First-principles data

- Pb2Si2CGe3 (Cmm2): HSE12s theoretical band gap 0.0 eV
- SnAl<sub>2</sub>SrO<sub>6</sub> (No. 164): PBE0 theoretical band gap 3.6 eV
- POF (No. 4), +3.6% axial strain in the [001] direction: r2SCAN+D3(BJ) theoretical band gap 4.4 eV
- Ru<sub>3</sub>WTi<sub>2</sub>Ta<sub>2</sub> (No. 99): HSE06 theoretical band gap 0.0 eV
- Cs<sub>2</sub>SiF<sub>6</sub> (No. 225), under biaxial strain of +1% in the (111) plane: GW (G0W0@PBEsol) theoretical band gap 10.7 eV
- VHfSe<sub>3</sub>Te (No. 6), ferromagnetic: HSE06+D3(BJ) theoretical band gap 0.0 eV
- calcium ferrite-type CaAl2O4 (Pnma), -1.5% biaxial strain in the (001) plane: HSE06 theoretical band gap 6.7 eV
- C12H10Cl2ZnN2O4 (P-1), +3% uniaxial strain along [100], other dimensions held: r2SCAN theoretical band gap 2.8 eV
- Ge<sub>3</sub>Si<sub>2</sub>C (No. 156), under biaxial strain of -2% in the (10-10) plane: PBEsol theoretical band gap 0.0 eV
- C14 Laves phase Cr<sub>2</sub>Ti, pressure: 9 GPa: LDA theoretical band gap 0.0 eV
- SnZrLaKO<sub>6</sub> (No. 82), under biaxial strain of +2% in the (110) plane, other dimensions fixed: PBEsol theoretical band gap 3.4 eV
- YbYO4 (Cm): DD-RSH-CAM (remark: 4f levels left out) theoretical band gap 7.5 eV
- ordered HfV<sub>3</sub>Si<sub>0.5</sub>Ge<sub>1.5</sub> (No. 5), at the lattice parameters of Hf<sub>2</sub>Ta<sub>6</sub>SiGe<sub>3</sub>: LDA (VWN) theoretical band gap 0.0 eV
- AgTiB (No. 164): TPSS theoretical band gap 0.0 eV
- Th3P4-type La<sub>3</sub>Te<sub>4</sub>, -1% axial strain in the [110] direction: optB88-vdW theoretical band gap 0.0 eV
- GaZnTi<sub>6</sub> (No. 200), under biaxial strain of +4.5% in the (001) plane: HSE06 theoretical band gap 0.0 eV